Simulation summary

[rev-vdW-DF2] SiHN(C(CH3)(NCH3))(CH3)/Si-terminated CoSi2(111): minimum adsorbate–surface N–Si distance = 1.90 Å, minimum adsorbate–surface Si–Co distance = 2.20 Å, shortest Si-Si bond length at the adsorbate/surface interface = 2.31 Å, maximum C–N bond distance in the adsorbate = 1.47 Å, length of the C–C bond in the adsorbed state = 1.50 Å, intramolecular N–Si bond length of the adsorbed species = 1.83 Å
[rev-vdW-DF2] N2 adsorbed on the Ni/Si-terminated NiSi(111) surface: minimum adsorbate–surface N–Si distance = 1.80 Å, minimum adsorbate–surface N–Ni distance = 1.94 Å, length of the N–N bond in the adsorbed state = 1.38 Å
[r2SCAN+rVV10] HNMe2 adsorbed on α-cristobalite SiO2(101) with 4.9 F per nm², molecular adsorption, coverage 0.61 nm⁻²: shortest N-Si bond length between adsorbate and surface = 2.07 Å, maximum change in C–N bond length upon adsorption = 0.029 Å, maximum change in C–H bond length upon adsorption = -0.012 Å
[rev-vdW-DF2] SiHN(CH3)2 adsorbed at the (011) face of IrSi with Si termination (axis convention b < a < c): minimum adsorbate–surface N–Si distance = 1.95 Å, minimum adsorbate–surface Si–Ir distance = 2.33 Å, shortest Si-Si bond length at the adsorbate/surface interface = 2.81 Å, intramolecular C–N bond length of the adsorbed species = 1.49 Å, intramolecular N–Si bond length of the adsorbed species = 1.93 Å, intramolecular Si–H bond length of the adsorbed species = 1.50 Å
[rev-vdW-DF2] CH2N adsorbed on Si-terminated MnP-type RhSi(011) (axes b < a < c): minimum adsorbate–surface N–Si distance = 1.73 Å, maximum C–H bond distance in the adsorbate = 1.11 Å, intramolecular C–N bond length of the adsorbed species = 1.27 Å
[r2SCAN+rVV10] tBuNH2 adsorbed on bare Si(100), with buckled dimers (p(2×2)), molecular adsorption, coverage 0.85 nm⁻²: shortest N-Si bond length between adsorbate and surface = 1.95 Å, maximum change in C–N bond length upon adsorption = 0.054 Å, maximum change in N–H bond length upon adsorption = 0.012 Å
[rev-vdW-DF2] SiBr2N(CH3)2 adsorbed on C49 TiSi2(021) with Si termination (a < c < b setting) (remark: some starts fell apart, so it may be short-lived): minimum adsorbate–surface N–Si distance = 1.98 Å, minimum adsorbate–surface Si–Ti distance = 2.60 Å, shortest Si-Si bond length at the adsorbate/surface interface = 2.81 Å, intramolecular C–N bond length of the adsorbed species = 1.49 Å, intramolecular N–Si bond length of the adsorbed species = 1.94 Å, maximum Si–Br bond distance in the adsorbate = 2.37 Å
[r2SCAN+rVV10] NH on Si0.5Ge0.5(100)-(2×1):H, one H on every dimer atom, molecular adsorption, coverage 0.82 nm⁻² (remark: one random arrangement of the alloy; at best metastable, as a reacted form is lower in r2SCAN+rVV10; a bond of the surface opens): shortest N-Si bond length between adsorbate and surface = 1.61 Å, maximum change in N–H bond length upon adsorption = -0.026 Å
[r2SCAN+rVV10] BuNH2 adsorbed on amorphous Si3N4 with 4.3 NH2 and 4.3 NH per nm², coverage 0.86 per nm², intact (remark: one small patch, and a learned potential made the glass; the surface is metastable, as it has a lower form; a bond of the surface opens): shortest N-Si bond length between adsorbate and surface = 1.89 Å, shortest N-H···N hydrogen bond length, from the adsorbate's H to the acceptor = 1.89 Å, maximum change in C–N bond length upon adsorption = 0.030 Å, maximum change in N–H bond length upon adsorption = 0.030 Å
[rev-vdW-DF2] HiPr-amd adsorbed on Si-terminated NiSi2(111), HiPr-amd: N,N'-diisopropylacetamidine: minimum adsorbate–surface N–Si distance = 1.92 Å, maximum C-C bond length within the adsorbate = 1.53 Å, maximum C–N bond distance in the adsorbate = 1.50 Å
[rev-vdW-DF2] NH2 adsorbed on the Si-terminated TiSi(210) surface (b < c < a): minimum adsorbate–surface N–Si distance = 1.88 Å, minimum adsorbate–surface N–Ti distance = 2.16 Å, maximum N–H bond distance in the adsorbate = 1.03 Å
[rev-vdW-DF2] SiH3N(CH3)2 adsorbate on Mo3Si(110), Si-terminated: minimum adsorbate–surface N–Si distance = 1.98 Å, minimum adsorbate–surface Si–Mo distance = 2.54 Å, shortest Si-Si bond length at the adsorbate/surface interface = 2.59 Å, minimum adsorbate–surface H–Mo distance = 1.82 Å, intramolecular C–N bond length of the adsorbed species = 1.48 Å, intramolecular N–Si bond length of the adsorbed species = 1.90 Å
[rev-vdW-DF2] SiBrN(CH3)2 on tetragonal WSi2(112) with Si termination: minimum adsorbate–surface N–Si distance = 1.97 Å, shortest Si-Si bond length at the adsorbate/surface interface = 2.30 Å, minimum adsorbate–surface Si–W distance = 2.45 Å, intramolecular C–N bond length of the adsorbed species = 1.49 Å, intramolecular N–Si bond length of the adsorbed species = 1.88 Å, intramolecular Si–Br bond length of the adsorbed species = 2.27 Å
[rev-vdW-DF2] SiBrN(CH3)2 adsorbate on NbSi2(10-12), Si-terminated: minimum adsorbate–surface N–Si distance = 1.95 Å, shortest Si-Si bond length at the adsorbate/surface interface = 2.50 Å, minimum adsorbate–surface Si–Nb distance = 2.62 Å, intramolecular C–N bond length of the adsorbed species = 1.48 Å, intramolecular N–Si bond length of the adsorbed species = 1.93 Å, intramolecular Si–Br bond length of the adsorbed species = 2.31 Å
[rev-vdW-DF2] CH3CH(CH3)NCHCNCH(CH3)CH3 adsorbed on Co/Si-terminated CoSi(100): minimum adsorbate–surface N–Si distance = 1.81 Å, minimum adsorbate–surface C–Co distance = 1.94 Å, minimum adsorbate–surface N–Co distance = 2.02 Å, maximum C-C bond length within the adsorbate = 1.53 Å, maximum C–N bond distance in the adsorbate = 1.49 Å
[rev-vdW-DF2] (CH3)3CNH2 adsorbed on Si-terminated hexagonal MoSi2(10-11): minimum adsorbate–surface N–Si distance = 2.01 Å, length of the C–C bond in the adsorbed state = 1.53 Å, intramolecular C–N bond length of the adsorbed species = 1.53 Å
[rev-vdW-DF2] SiClN(CH3)2 adsorbed on Si-terminated PtSi(011) (axes b < a < c): minimum adsorbate–surface N–Si distance = 1.94 Å, shortest Si-Si bond length at the adsorbate/surface interface = 2.32 Å, minimum adsorbate–surface Si–Pt distance = 2.37 Å, intramolecular C–N bond length of the adsorbed species = 1.49 Å, intramolecular N–Si bond length of the adsorbed species = 1.92 Å, intramolecular Si–Cl bond length of the adsorbed species = 2.07 Å